Computed values

When KHg4In2 in I4/mmm is calculated with DFT-r2SCAN, the calculated band gap is 0.00 eV.
When Li2GeSe3 in Cmc2_1 is calculated with DFT-HSE06, the calculated Eg^dir is 2.89 eV.
We ran r2SCAN+U+rVV10 on Cu5ZnRuV6O23 in P2_1 and found that its shear elastic modulus is 39 GPa and its Young's modulus (Y) is 101 GPa.
When orthorhombic lanthanum scandate is calculated with DFT-r2SCAN, the formation energy is -3.83 eV/atom.